Simulation summary

Calculations on NiTi11O24 (nickel titanium oxide) (Cmmm) with r2SCAN+U yield an E_f of -3.05 eV atom⁻¹. Calculations on La2Rh (Pnma) with r²SCAN yield an E_f of -0.61 eV atom⁻¹. Calculations on Ca4V2O9 (calcium vanadium oxide) (P2_1/c) with r2SCAN+U yield an E_f of -3.01 eV atom⁻¹. When MgAl2O4 (spinel, Fd-3m) is measured, the formation enthalpy is -3.4053 eV/atom. Calculations on calcium ferrite-type MgAl2O4 with HSEsol yield an E_f of -3.12 eV atom⁻¹. With r2SCAN+rVV10, we obtain for LaMgNTe (P4/nmm) an E_f of -1.12 eV atom⁻¹. With rev-vdW-DF2, we obtain for CsTh2As3 (cesium thorium arsenide) (P-3m1) an E_f of -1.11 eV atom⁻¹. With r²SCAN, we obtain for Ba3 N2 O12 Si6 (P-3) an E_f of -2.93 eV atom⁻¹. Calculations on Ag2Hg4Ni3F30 (silver mercury nickel fluoride) (P-3) with r2SCAN+rVV10 yield an E_f of -1.45 eV atom⁻¹. With r²SCAN, we obtain for RbNa2 intermetallic (P6_3/mmc) an E_f of 0.00 eV atom⁻¹. As measured, O4 S1 Sn1 (Pnma) has a formation enthalpy of -887 kJ/mol (298.15 K). With HSE06, we obtain for O4 S1 Sn1 (I4_1/amd) an E_f of -1.32 eV atom⁻¹. With r²SCAN, we obtain for Hf6SnO13 (hafnium tin oxide) (P-1) an E_f of -3.51 eV atom⁻¹. Calculations on Sr5V3O13 (strontium vanadium oxide) (P-6) with r2SCAN+U yield an E_f of -2.99 eV atom⁻¹. Calculations on Ba2VI6 (barium vanadium iodide) (P2_1/c) with r2SCAN+U+rVV10 yield an E_f of -1.65 eV atom⁻¹. Calculations on KB4C2N3 (Amm2) with r²SCAN yield an E_f of -0.92 eV atom⁻¹. Calculations on Al8 Sb2 Te9 (P2_1) with r²SCAN yield an E_f of -0.46 eV atom⁻¹. Calculations on N2 Si1 Zn1 (P-4m2) with r²SCAN yield an E_f of -0.86 eV atom⁻¹. With r²SCAN, we obtain for SmMgCu (P-62m) an E_f of -0.19 eV atom⁻¹. Calculations on Ti15S28 (titanium sulfide) (P-3) with r2SCAN+rVV10 yield an E_f of -1.55 eV atom⁻¹. Calculations on TlReO3 (thallium rhenium oxide) (C2/c) with r2SCANh yield an E_f of -1.41 eV atom⁻¹. With r²SCAN, we obtain for KTl7U2O10 (potassium thallium uranium oxide) (P1) an E_f of -1.90 eV atom⁻¹. With HSE06, we obtain for Ge2B2O5 (C2/c) an E_f of -1.85 eV atom⁻¹. With HSE06, we obtain for K4 S1 Se1 (P4/mmm) an E_f of -1.17 eV atom⁻¹. Calculations on LiBaAs (lithium barium arsenide) (P-6m2) with r²SCAN yield an E_f of -1.14 eV atom⁻¹. Calculations on CaInN (calcium indium nitride) (P6_3mc) with r²SCAN yield an E_f of -0.66 eV atom⁻¹. With r²SCAN, we obtain for Y3IrC (yttrium iridium carbide) (Cmcm) an E_f of -0.56 eV atom⁻¹. With r²SCAN, we obtain for Hg2 P4 Si1 Sn1 (I-4) an E_f of -0.06 eV atom⁻¹. Calculations on PbZr11N16 (lead zirconium nitride) (Pm) with r²SCAN yield an E_f of -1.55 eV atom⁻¹. With r2SCAN+rVV10, we obtain for Ge2 Si2 Sn1 (I-4) an E_f of 0.06 eV atom⁻¹. Calculations on BaZr4N6 (barium zirconium nitride) (C2/c) with r²SCAN yield an E_f of -1.75 eV atom⁻¹. With r2SCAN+U, we obtain for CuScTi11O24 (copper scandium titanium oxide) (P-1) an E_f of -3.20 eV atom⁻¹. Calculations on Cl6 In8 S5 Se1 (Cm) with r2SCAN+rVV10 yield an E_f of -0.98 eV atom⁻¹. With r²SCAN, we obtain for NbPd2Pt intermetallic (I-4m2) an E_f of -0.56 eV atom⁻¹.